Computed values

formula  space group  system  measured  theory  remark  result
Sc₄BiSe₂  P2₁/m  -  -  HSE03  -  density of states within about 0.4 eV of the Fermi level 0.517 states/eV per atom
LuTlS₂(11-20)  R-3m  slab thickness = 5.8 Å  -  HSE06 hybrid DFT  -  calculated band gap 1.86 eV
4H-niobium diselenide  -  niobium-site zirconium (Zr(Nb)) (site 3 of 3), on 1 of 12 sublattice sites  -  r²SCAN+D3(BJ)  -  density of states within about 0.4 eV of the Fermi level 0.698 states/eV per atom
rutile tin dioxide(101)  P4₂/mnm  slab thickness = 10.7 Å  SnO2 (P42/mnm): ionisation energy 8.6 eV  PBEsol+D3(BJ)  -  ionization energy 7.03 eV
Ag₁₂In₆Sn  R-3  neutral indium vacancy (V(In)), 38-site supercell  -  r2SCAN meta-GGA  -  mean outward shift of the defect site's first shell of neighbours -0.315 Å; largest shift of a host atom 3.276 Å
CuAuSn  I4/mmm  (100) surface, 8.2 Å film  -  HSE03  doubtful: the k-mesh, or the interpolation on it, may be too coarse  work function 4.39 eV
W₂Mo₃S₆Se₄  Cm  two-dimensional structure, 2-layer slab  -  r²SCAN+D3(BJ)  -  electron affinity 4.09 eV
Ga₂SeSTe  Cc  -  -  HSE12  -  onset of strong absorption (10 per μm) 3.473 eV; reflectance at 589 nm 19.70 %; refractive index at 589 nm 2.596; extinction coefficient at 589 nm 0.000; refractive index at 193 nm 2.507; extinction coefficient at 193 nm 1.827
MgNi  P6₃/mmc  -  -  TASK  -  density of states within about 0.4 eV of the Fermi level 0.659 states/eV per atom
Rb₂AuBi  Cmcm  gold-site manganese (Mn(Au)), on 1 of 8 sublattice sites  -  BEEF-vdW  -  calculated widest gap near the Fermi level 0.337 eV; calculated gap between filled and empty levels 0.085 eV
Ca₄Cu  P-1  copper-site silver (Ag(Cu)), on 1 of 6 sublattice sites  -  DFT-LDA  doubtful: it includes the strain energy of another functional's geometry  substitution energy -0.48 eV
MnSn4Te4Se  I4  -  -  r2SCAN meta-GGA  doubtful: the gap is so narrow that the bands may be inverted  hole mass (harmonic mean over directions) 0.118 m_e
Mg₅Ag₆Al  C2/m  magnesium-site tin (Sn(Mg)) (site 3 of 3), on 1 of 10 sublattice sites  -  TM  doubtful: it includes the strain energy of another functional's geometry  substitution energy 0.17 eV
Ta₄W(100)  I4/m  slab thickness = 3.6 Å  -  DFT-LDA  doubtful: it includes the strain energy of another functional's geometry  surface energy 3.43 J/m2
Ru₃Mo₃Ni₂  P4mm  -  -  N12  -  calculated band gap 0.00 eV
ZrInSeS  R3m  -  -  PET-OMat-S (machine-learned potential)  -  lowest optical phonon at the zone centre (negative if imaginary) 14.43 cm⁻¹